Simulation summary

At the PBEsol on r2SCAN+rVV10 geometries level, a periodic (111) heterostructure of alternating B1-phase MgO and ZnO layers (alternating 2 and 2 cation layers, zero stress, space group R$\bar{3}$m, pseudocubic axes with a ≤ b ≤ c) (remark: this method missed its lab check) shows an electronic dielectric constant along a of 4.08, a bb component of the electronic dielectric tensor of 4.08 and an optical-frequency dielectric constant for E ∥ c of 4.08.

According to HSE, the complex formed by tin on the hafnium site and interstitial copper in monoclinic HfO$_{2}$ (No. 14) (ground-state configuration in each charge state) (remark: not checked against measurements) has a (+/-) thermodynamic transition level above the valence band edge of 4.13 eV, a d(E$_{T}$ − E$_{V}$)/dp, +1/-1 level of 36 meV/GPa and a pressure coefficient of the depth of the (+1/-1) charge transition level below the conduction band edge of -35 meV/GPa.

According to LAK on r2SCAN geometries, an O atom (bonded to 1 In and 2 Ga; 3.04 Å from the defect) at an O vacancy holding one H (charge +1; as H on metal; the missing O was bonded to 2 In and 1 Ga; nearest metals Ga at 1.9 Å, In at 2.7 Å, Ga at 3.0 Å, Ga at 3.2 Å and In at 3.2 Å) in amorphous InGaO_x (In/Ga = 1/2) (remark: such values missed their lab check; a learned potential made the glass) has a ¹⁷O QCC (C_Q) of 5.37 MHz.

At the B3LYP-D4/C-PCM level, the first intermediate in the aqueous cleavage of the Ge-Ge bond of Ge(OH)2F-GeH3 (a cluster model of germanium) by F⁻ (3 further explicit waters, etchant at 1 mol/L, associative path; at this point: adduct) shows a Ge–Ge distance to the leaving group of 2.438 angstrom.

At the transition-state theory on RPBE level, a single molybdenum adatom at the B-type step edge, with its triangular microfacet, on cobalt (0001) (remark: the same calculation in r2SCAN+rVV10 missed its lab check on barriers; the search for paths was incomplete; a saddle lies slightly off the traced path; the prefactor is assumed, and may be tenfold off) shows an interlayer mass-transport rate per path, exchange mechanism, downward, at 25 °C of 2.5e+10 s⁻¹ and an interlayer mass-transport rate per path, exchange mechanism, downward, at 100 °C of 6.7e+10 s⁻¹.

According to HSE, the V_N + 2H defect close to the interface of Si$_{3}$N$_{4}$ on the polar faces of GaN (interface 1, GaN (0001) (Ga face)/amorphous Si$_{3}$N$_{4}$, d = 5.1 Å into the Si$_{3}$N$_{4}$) (remark: one site in one model; includes a wider rearrangement of the stack; the passivant doesn't stay bonded at the defect; not checked against measurements) has a ΔE(passivation) with H$_{2}$ molecules as the source or sink of atoms, for ε$_{F}$ at midgap in GaN (negative values exothermic) of -1.08 eV.

According to RPBE//rev-vdW-DF2, the reaction 5 Ti(N(CH3)2)4(g) + 3/2 Si3H8(g) → Ti5Si3(s) + 20 CH3NCH2(g) + 13 H2(g) + 3/2 SiH4(g) (remark: this method missed its lab check, putting depositions too far uphill) has an electronic energy of reaction of 21.39 eV, a Gibbs free energy of reaction at 200 °C and 1 bar partial pressure of each gas of -0.29 eV, a Gibbs free energy of reaction at 300 °C and 1 bar partial pressure of each gas of -4.07 eV and a Gibbs free energy of reaction at 400 °C and 1 bar partial pressure of each gas of -7.88 eV.

At the PBEsol on r2SCAN geometries level, scandium diffusing by the vacancy mechanism in Nb (No. 229) (replacing niobium, with a niobium-site vacancy as its partner) (remark: not checked against measurements) shows a migration barrier in all three dimensions of 0.69 eV, a highest saddle-point energy for solute jumps, relative to the most stable solute–vacancy pair of 0.25 eV and a solute–vacancy binding energy (positive = attractive) of 0.51 eV.

At the DD-PBE0 on HSE06 geometries level, Ga on Si's site next to P on Si's site in α-quartz SiO2 (P3221) (charge +1, spin 1/2, about C1 symmetry) (remark: HSE06, which gave the structure, may spread the hole too far) shows a N↑ − N↓ summed over all Ga atoms of -0.01 electrons, a N↑ − N↓ summed over all O atoms of 1.02 electrons, a N↑ − N↓ summed over all P atoms of 0.00 electrons and a N↑ − N↓ summed over all Si atoms of -0.01 electrons.

At the r2SCAN ΔSCF on r2SCAN+rVV10 geometries level, a C atom (bonded to H, 2 C and Co, and to Si of the surface) of intact adsorbed CoCp(CO)2 on bare Pnma-NiSi(010) (shortest cell edge along b) (surface coverage 0.89 nm⁻²) (remark: not checked against measurements; the thin slab distorts; the surface is metastable, as it has a lower form; partly dissociated, with a bond stretched by over 18%) shows a core-level C 1s binding-energy shift (relative to C bonded to H, 2 C and Co in gaseous CoCp(CO)2, after adding the adsorbate-free surface's work function) of -2.26 eV, an initial-state part of the C 1s shift (relative to C bonded to H, 2 C and Co in gaseous CoCp(CO)2, after adding the adsorbate-free surface's work function) of 0.48 eV and a final-state (screening) part of the C 1s shift (relative to C bonded to H, 2 C and Co in gaseous CoCp(CO)2, after adding the adsorbate-free surface's work function) of -2.74 eV.

At the HSE06 on r2SCAN geometries level, an O atom (bonded to 2 In and 2 Ga at 1.88 to 2.33 Å) in amorphous InGaO_x (In/Ga = 1/5) (pristine structure from quench run 4) (remark: such values missed their lab check; a learned potential made the glass; the sign means little, as η is near 1) shows a ¹⁷O QCC (C_Q) of -2.36 MHz.

At the ωB97X-V level, an intermediate of the gas-phase ligand exchange Mo(N(CH3)2)4 + SiH2I2 → Mo(N(CH3)2)3I + SiH2IN(CH3)2 (total spin 0, having both the existing and the new bonds) shows a Si-N internuclear distance for the bond formed in going from reactants to products of 1.94 angstrom and a Mayer bond order of the Si–N bond formed in the reaction of 0.68.

At the HSE06 on r2SCAN geometries level, a Ga atom (bonded to 4 O at 1.86 to 1.94 Å) in amorphous indium gallium zinc oxide with an atomic ratio of In:Ga:Zn = 1:3:2 (pristine structure from quench run 6) (remark: such values missed their lab check; a learned potential made the glass) shows a C_Q (e²qQ/h) of ⁷¹Ga of 26.3 MHz.

According to rev-vdW-DF2, HfCp(NMe2)3 adsorbed on bare TiN(111), ending in Ti (0.68 intact molecules per nm²) (remark: the same calculation in r2SCAN+rVV10 missed its lab check; the program warned about an electronic state; partly dissociated, with a bond stretched by over 18%; may include a change of the slab's magnetic state; at best metastable, as a reacted form is lower in r2SCAN+rVV10) has an adsorption energy, defined as E(adsorbate/surface) − E(surface) − E(free adsorbate) of -4.98 eV.

According to GGA-PBEsol, an individual Al adatom on Ag(111) at +3% (tensile) in-plane biaxial strain (remark: the same calculation in r2SCAN+rVV10 missed its lab check on metal adatoms) has an adatom binding energy relative to the free atom (negative = bound) of -2.933 eV.

According to r2SCAN+rVV10//rev-vdW-DF2, CH$_{3}$C(CH$_{2}$)CH$_{3}$(ads) on RuAl(110) with Al/Ru termination (remark: the same calculation in rev-vdW-DF2 missed its lab check; the slab's lower magnetic state isn't used) has an energy of adsorption (negative = exothermic) of -1.46 eV and an E$_{form}$ using CH$_{4}$ gas and H$_{2}$ gas as references of 2.24 eV.

According to rev-vdW-DF2//r2SCAN+rVV10, the reaction Cl* + H* → HCl(g) (recombinative desorption) at two neighbouring top atoms (In-Cl and In-H) on otherwise H-covered InN(0001) (H on three top atoms in four, 1.30 nm² cell) (remark: not checked against measurements) has an E$_{rxn}$ to fully separated products of 1.67 eV.

According to r²SCAN, nickel on the silicon site in sinoite (Si$_{2}$N$_{2}$O) (total magnetization (μB): 5 for q = +1, 4 for q = 0) (remark: the spin is unsure; one charge would lose its carrier to a band; from an extrapolated curve; such barriers missed their lab check, and real ones can be far lower) has a ΔE$_{b}$ for hole capture, q = 0 (classical, from potential energy curves along the configuration coordinate) of 0.16 eV and a hole capture barrier from Marcus theory (initial charge state 0) of 0.16 eV.

At the r2SCAN ΔSCF on r2SCAN+rVV10 geometries level, an O atom (in C5H7O2; bonded to C, and to C of the surface) of reacted acetylacetone (enol) (split into C5H7O2 (on C) and H (on C)) on bare diamond(100) with an (2×1) reconstruction of symmetric dimers (surface coverage 0.99 nm⁻²) (remark: other products may be lower) shows an O 1s core-level binding energy (CLBE, from the surface's pre-adsorption vacuum level, aligned to one measured peak) of 537.93 eV.

At the HISS level, an O vacancy near the interface of HfO$_{2}$ on SiO$_{2}$ on Si(110) (0.5 Å into the amorphous SiO2 from interface 1, the upper (110) face of Si against SiO2, total charge +1, reaction: among the atoms of Si-H-Si, a step that breaks Si-H and forms Si-Si and O-H) (remark: one path at one site in one model; a more direct path may be much lower; more than one step, with one saddle converged; the products have a lower arrangement; not checked against measurements) shows an E$_{a}$,rev of 1.38 eV.

At the PBE0-D3(BJ)//ωB97X-D3(BJ) level, the product complex of the vapor-phase ligand redistribution WCl$_{5}$ + GeH$_{4}$ → WHCl$_{4}$ + GeH$_{3}$Cl (2S+1 = 2) (remark: not checked against measurements; strong spin-orbit coupling is left out) shows an enthalpy minus the summed enthalpies of the isolated reactants, all at 298 K of -5.6 kJ mol⁻¹.

At the GGA-PBEsol level, the band of the scissor of CH2 bonded to two Mo and O (one mode per cell) at the reacting site after the step OMe* → H2C=O* + H* (earlier: OMe is adsorbed alone) on bare Mo(110) (1.1 nm² cell) (remark: such values missed their lab check in r2SCAN+rVV10; the product may have lower forms) shows a harmonic frequency ω of 1367 1/cm.

According to RPBE on rescaled r2SCAN geometries, a suspended (112)-oriented film, 0.41 nm in thickness, of Pt$_{2}$Si (No. 139) (2-atomic-layer film with current flowing along [11$\bar{1}$] at 300 K) (remark: not checked against measurements) has a ballistic conductance per width G/W at -0.2 eV relative to the Fermi level of 6.05 G₀/nm, a ballistic conductance per width G/W at -0.1 eV relative to the Fermi level of 5.73 G₀/nm, a ballistic conductance per width G/W at +0.1 eV relative to the Fermi level of 5.93 G₀/nm and a ballistic conductance per width G/W at +0.2 eV relative to the Fermi level of 5.77 G₀/nm.

At the ωB97M-V with measured sublimation enthalpies and rev-vdW-DF2's formation energy of the solid level, the reaction Cu(hfac)(cod)(g) + 3/2 [Al(N(CH3)2)3]2(g) + 7/2 H2(g) → CuAl2(s) + Al(N(CH3)2)2(hfac)(g) + cod(g) + 7 HN(CH3)2(g) (cod: 1,5-cyclooctadiene, hfac: hexafluoroacetylacetonate) (remark: this method missed its lab check) shows a ΔH$_{r}$ at 298 K of 3.16 eV.

At the ωB97M-V//ωB97X-D3(BJ) level, the gas-phase abstraction Ti(N(CH3)2)2Cl2 + H → Ti(CH3NCH2)(N(CH3)2)Cl2 + H2 shows an Eckart transmission coefficient for the highest-energy transition state at 100 °C of 3.3, an Eckart transmission coefficient for the highest-energy transition state at 200 °C of 2.1, an Eckart transmission coefficient for the highest-energy transition state at 300 °C of 1.6 and an Eckart transmission coefficient for the highest-energy transition state at 400 °C of 1.4.

According to r²SCAN, orthorhombic antipolar HfO$_{2}$ (space group No. 61, Pbca) containing tin on 6.25% of its cation sites (Hf$_{30}$Sn$_{2}$O$_{64}$ SQS supercell, one configuration, matched to the polar phase's (111) plane at 0% biaxial strain, own lowest-energy orientation) (remark: not checked against measurements) has a film energy relative to the polar orthorhombic phase (Pca2_1) film of -12.8 meV per formula unit.

According to HISS, Y on Hf's site near the interface of monoclinic HfO2(001) on amorphous SiO2 (site 0.9 Å inside monoclinic HfO$_{2}$, counted from interface 2, coordinated to 7 O) (remark: one site in one model; a metastable level in HSE06; involves a charge at which the stack's own anions bond to each other; the same calculation in HSE06 missed its lab check) has an ε(+1/0) − E$_{VBM}$ (monoclinic HfO$_{2}$) of 2.07 eV.

At the rev-vdW-DF2 level, the band of the O-H stretch of weakly hydrogen-bonded OH bonded to three Zn (one mode per cell) at the reacting site after the step O-H* + MoO2Cl2 → O-MoO2Cl* + HCl on hydroxylated wurtzite ZnO(0001) (5.6 bridging OH/nm²) (1.1 nm² surface cell) (remark: such values missed their lab check in r2SCAN+rVV10; the slab has an unscreened polarization field; the product may have lower forms) shows a harmonic frequency ω of 3651 1/cm.

According to RPBE on r2SCAN+rVV10 geometries, lone Ir atom on a substrate-free pristine 1T-PtS$_{2}$ single layer (remark: the same calculation in r2SCAN+rVV10 missed its lab check; at its deepest site the atom has taken the place of one Pt, which it pushed off) has an E$_{bind}$ at the most favourable binding site, free-atom reference, positive when bound of 3.90 eV.

According to r2SCAN+rVV10, a cluster of 5 niobium atoms on the otherwise adsorbate-free (110) face of rutile TiO$_{2}$ (minimum-energy piled-up or vertical arrangement) (remark: depends on the slab's thickness) has a d$_{min}$(Nb-Nb) in the cluster of 2.71 angstrom, a minimum distance to surface O atoms of 2.05 angstrom, a total Bader charge of the cluster of 3.32 e, a μ$_{spin}$(cluster), Hirshfeld of 1.1 μ_B and a binding energy of the cluster to the surface, relative to the free cluster in the same frozen geometry (positive if bound) of 13.34 eV.

At the r2SCAN+rVV10 on rescaled rev-vdW-DF2 geometries level, bulkward diffusion of H at ε-TaN(10$\bar{1}$1) (N termination) (H coverage 1.2 atoms/nm², from the most stable surface site to the most stable subsurface site up to 2.15 Å deep) (remark: not checked against measurements) shows an overall electronic energy barrier (w/o ZPVE) of 1.40 eV.

At the r²SCAN level, an In atom (bonded to 5 O; 3.03 Å from the defect) at an O vacancy holding two H (charge 0; as two H on metals; the missing O was bonded to 2 In and 2 Zn; nearest metals In at 2.1 Å, Zn at 2.3 Å, In at 2.4 Å, Zn at 2.6 Å and Zn at 3.7 Å) in amorphous indium gallium zinc oxide with an atomic ratio of In:Ga:Zn = 5:1:3 (remark: such values missed their lab check, which had only other elements; a learned potential made the glass) shows a C_Q (e²qQ/h) of ¹¹⁵In of 252 MHz and a quadrupole asymmetry parameter η of 0.34.